Calculations on a Si dangling bond (backed by three Si, a model of the Pb1 centre) near the interface of Si4O5N2 on Si(001) (1.0 Å into the Si from interface 2, total charge 0, reaction: Si-H + H′2 → Si-H′ + HH′) with r2SCAN (remark: one path at one site in one model; an end point may not be fully relaxed; the same calculation in HSE06 missed its lab check) yield an energy of the initial state relative to the neutral passivated site alone and H2 in the gas of 0.44 eV, an energy of the transition state relative to the neutral passivated site alone and H2 in the gas of 3.66 eV and an energy of the final state relative to the neutral passivated site alone and H2 in the gas of 0.44 eV.